Simulation summary

crystal	symmetry	case	method	remark	result	lab value
KAuCl4	#14	+1.6% [010] uniaxial strain	r2SCAN meta-GGA	doubtful	hole mass (harmonic mean over directions) 3.047 m_e	-
cubic double perovskite barium zinc tungstate	-	-	r2SCAN meta-GGA	doubtful	hole mass (harmonic mean over directions) 0.864 m_e	-
Au2ZnSiS4	Pc	-	DFT-LDA	-	hole mass (harmonic mean over directions) 0.810 m_e	-
ScCuOSe	R$\bar{3}$m, no. 166	-	r2SCAN meta-GGA	-	hole mass (harmonic mean over directions) 0.613 m_e	-
Cd$_{3}$Zn$_{3}$S$_{2}$Se$_{4}$	Pm, no. 6	under biaxial strain of +0.8% in the (001) plane	GGA-PBEsol	-	hole mass (harmonic mean over directions) 0.251 m_e; energy relative to the unstrained cell 0.800 meV/atom; mean in-plane stress, positive in tension 0.821 GPa	-
B$_{2}$Al$_{4}$As$_{5}$P	P3m1, no. 156	-	WC	doubtful: the gap is so narrow that the bands may be inverted	hole mass (harmonic mean over directions) 0.229 m_e	-
ZnS	P63/mmc	-	GGA-PBEsol	-	hole mass (harmonic mean over directions) 0.467 m_e	ZnS (wurtzite, P63mc): hole mass 0.6 m_e
C8H6N2O2Se4	P-1	on the lattice of C8H6N2O2S4	r2SCAN+D3(BJ)	-	hole mass (harmonic mean over directions) 0.395 m_e	-
C$_{8}$H$_{16}$N$_{2}$O$_{8}$S$_{2}$	P$\bar{1}$, no. 2	-1% axial strain in the [001] direction	HISS	doubtful	hole mass (harmonic mean over directions) 8.258 m_e	-
BeCaO$_{2}$	I$\bar{4}$2d, no. 122	-	TM	-	hole mass (harmonic mean over directions) 1.182 m_e	-
ZnAt$_{2}$	I$\bar{4}$2d, no. 122	-	DFT-LDA	doubtful: it relaxed to a cell whose proportions differ from the given one's by over 8%	hole mass (harmonic mean over directions) 0.352 m_e; shear modulus (Hill average) 8.53 GPa; Young's modulus (Hill average) 21.50 GPa; elastic constant C11 21.38 GPa; elastic constant C12 7.39 GPa	-
1:2 ordered perovskite barium magnesium tantalum oxide	-	-	HSE06 hybrid DFT	doubtful	hole mass (harmonic mean over directions) 1.247 m_e	-
ordered In$_{0.5}$Al$_{0.5}$Sb	R3m, no. 160	under biaxial strain of +2% in the (0001) plane	r2SCAN meta-GGA	-	hole mass (harmonic mean over directions) 0.287 m_e; energy relative to the unstrained cell 8.284 meV/atom; mean in-plane stress, positive in tension 1.989 GPa	-
C6Br6	P21/c	-	rVV10	-	hole mass (harmonic mean over directions) 1.973 m_e	-
C$_{6}$H$_{8}$Cl$_{6}$Cu$_{2}$N$_{4}$	P$\bar{1}$, no. 2	(001) biaxial strain, ε$_{∥}$ = -2.4%, ε$_{⊥}$ = 0	r2SCAN+D3(BJ)	not the ground state; doubtful	hole mass (harmonic mean over directions) 1.438 m_e	-
InB2Al2P5	C2221	-	r2SCAN meta-GGA	-	hole mass (harmonic mean over directions) 0.329 m_e	-